Computed values

## ThTe2I2 (C2/m), freestanding sheet, layer count 1
DFT (PBEsol) results
electron affinity: 4.05 eV

## ordered GaSe0.5S0.5 (C2/m), freestanding sheet, 2 ML
HSE06@PBE results
electron affinity: 3.63 eV

## GeSi2N4 (P21/m), (010) surface, 4.4 Å thick
HSE06@PBE results
electron affinity: 4.86 eV

## ordered W0.5Mo0.5Te2 (Cm), freestanding sheet, layer count 1
revPBE results
electron affinity: 3.49 eV

## β-carborundum, (110) surface, hydrogen-terminated film, 13.9 Å thick
DFT-LDA results
electron affinity: 3.62 eV

## Ga5AlN6 (P31m), (10-10) surface, 14.4 Å thick
HSE06@PBE results
electron affinity: 3.59 eV

## ordered In0.5Ga0.5Se0.5Te0.5 (R3m), freestanding sheet, 2 ML
PBEsol+D3(BJ) results
remark: doubtful
electron affinity: 4.64 eV

## HfSSe, V(Hf)^{×} in a sheet, calculated in a cell of 36 atoms
DFT (PBE) results
electron affinity: 6.11 eV

## ordered Sb2S1.5Te1.5 (Cm), freestanding sheet, 2 ML
HSE06@PBE results
remark: doubtful
electron affinity: 4.45 eV

## B1 lithium chloride, (110) surface, 14.3 Å thick
r2SCAN meta-GGA results
electron affinity: 1.07 eV

## ordered In0.75Ga0.25Se (Pm), freestanding sheet, 2 ML
PBE+D3(BJ) results
remark: doubtful
electron affinity: 4.61 eV

## indium monoantimonide-I, (110) surface, 11.5 Å thick
r2SCAN meta-GGA results
electron affinity: 3.90 eV
experimental value: electron affinity 4.59 eV (single crystal, (110) face, photoelectric threshold minus gap)

## chalcopyrite MgSiN2 (I-42d), (110) surface, 8.1 Å film
PBE0@PBE results
electron affinity: 2.05 eV

## titanium(IV) oxide(B), (100) surface, 11.6 Å thick
DFT (PBEsol) results
electron affinity: 4.38 eV
experimental value: TiO2 (rutile, P42/mnm): electron affinity 4 eV (single crystal, vacuum-reduced n-type, derived using Au work function 4.9 eV, Au Schottky barrier height)

## V3ReS8, freestanding sheet
PBE+SOC results
electron affinity: 5.80 eV

## NaHS (sodium sulfhydrate) (P21/m), (001) surface, 11.6 Å thick
HSE06 hybrid DFT results
electron affinity: 1.63 eV

## SnBiSbTe4 (R-3m), freestanding sheet, 2 ML
LAK results
electron affinity: 4.03 eV

## MoSTe (Cm), freestanding sheet, layer count 1
DFT-LDA results
remark: doubtful
electron affinity: 4.16 eV

## orthorhombic caesium lead bromide, (010) surface, 4.5 Å thick
HSE06 hybrid DFT results
electron affinity: 2.22 eV

## SnPtS2Se2 (C2/m), freestanding sheet, 2 ML
vdW-DF2 results
electron affinity: 5.40 eV

## ordered Sn0.25Si0.75 (P3m1), (11-20) surface, hydrogen-terminated film, 4.1 Å thick
DFT-LDA results
electron affinity: 2.97 eV

## Ta2O5 (Cmmm), (010) surface, 13.1 Å film
HSE06@PBE results
electron affinity: 4.06 eV
experimental value: Ta2O5 (phase not stated): electron affinity 3.3 eV

## ordered Mg0.5Zn0.5Te (P3m1), (11-20) surface, 11.2 Å thick
DFT (PBE) results
electron affinity: 3.46 eV

## alpha-anhydrous cadmium sulfate (Pmn21), (100) surface, 16.3 Å thick
r2SCAN+D3(BJ) results
electron affinity: 4.26 eV

## As2Se3, sheet
HSE06 hybrid DFT results
electron affinity: 4.46 eV

## ScSb3Se2Te4, freestanding sheet
WC results
remark: doubtful
electron affinity: 4.13 eV

## YAgTe2 (P-421m), (100) surface, 6.9 Å thick
DFT (PBEsol) results
electron affinity: 4.06 eV

## wurtzite aluminium antimonide, (11-20) surface, 10.9 Å thick
PBE+D2 results
electron affinity: 3.86 eV
experimental value: AlSb (zincblende, F-43m): electron affinity 3.65 eV

## In2AlSb3 (I-4m2), (100) surface, 6.8 Å thick
DFT (PBEsol) results
electron affinity: 4.66 eV

## rock-salt barium monoselenide (Fm-3m), (110) surface, 9.3 Å thick
DFT (PBE) results
electron affinity: 2.00 eV
experimental value: BaSe (cubic, Fm-3m): electron affinity 0.95 eV (298 K)

## Sr2ZrTiO6 (I4/m), (100) surface, 5.6 Å film
DFT (PBEsol) results
electron affinity: 1.80 eV

## InP (indium monophosphide), (110)-oriented film, slab thickness of about 8 Å
RPBE results
electron affinity: 3.77 eV